## BaBi$_{2}$S$_{2}$O$_{4}$ in C2, no. 5
HSE06 hybrid DFT results
ΔE$_{mix}$ vs. P-31m BaBi$_{2}$O$_{6}$ and P-31m BaBi$_{2}$S$_{6}$: 4.232 meV atom⁻¹